First-principles data

## Se_N-doped cubic BN (F-43m) at 6.25% N-site occupancy (5.3×10^21 cm^-3), host at its undoped r2SCAN lattice constants, with an ordered array of neutral impurities
DFT (r2SCAN) results
remark: the same calculation in HSE06 missed its lab check
spin-orbit-induced relative change in m*_opt of the undoped host at equivalent rigid-band electron doping: 0.0 %

## Mg_B-doped cubic BN (F-43m) at 6.25% B-site occupancy (5.3×10^21 cm^-3), host at its undoped r2SCAN lattice constants, with an ordered array of neutral impurities
DFT (r2SCAN) results
remark: the same calculation in HSE06 missed its lab check
spin-orbit-induced change in the Drude effective mass of the dopant-free host with the same number of holes in rigid bands: 0.0 %

## InAlP2 (P-4m2) with 3.12% of the P sites occupied by C (6.8×10²⁰ cm⁻³), neutral dopants arranged periodically in an ordered alloy, cell fixed to the undoped r2SCAN cell
DFT (r2SCAN) results
remark: the same calculation in HSE06 missed its lab check
spin-orbit-induced change in the Drude effective mass of the dopant-free host with the same number of holes in rigid bands: 3 %

## Cl-doped 2H-WS2 (P63/mmc) with 2.08% of S sites substituted (7.7×10²⁰ cm⁻³), bulk layered material, dopants in the neutral charge state, periodically repeated, pristine-host r2SCAN+rVV10 cell parameters, 3m point symmetry at the dopant site
r2SCAN on r2SCAN+rVV10 geometries results
remark: the same calculation in HSE06 missed its lab check; another form is close in energy, and other methods may prefer it
spin-orbit-induced relative change in m*_opt of the undoped host at equivalent rigid-band electron doping: 5 %

## AlP (space group F-43m) doped with 7.6×10²⁰ cm⁻³ Si occupying 3.12% of the Al sublattice, host at its undoped r2SCAN lattice constants, with an ordered array of neutral impurities
DFT (r2SCAN) results
remark: the same calculation in HSE06 missed its lab check
spin-orbit-induced relative change in m*_opt of the undoped host at equivalent rigid-band electron doping: 0.0 %

## BAs (space group F-43m) doped with 5.7×10²⁰ cm⁻³ Ge occupying 1.56% of the As sublattice, host at its undoped r2SCAN lattice constants, with an ordered array of neutral impurities
DFT (r2SCAN) results
remark: the same calculation in HSE06 missed its lab check
spin-orbit-induced change in the Drude effective mass of the dopant-free host with the same number of holes in rigid bands: 14 %